Calculated properties

Pd5Ag2 (C2/c)
functional: HISS
calculated bandgap: 0.0 eV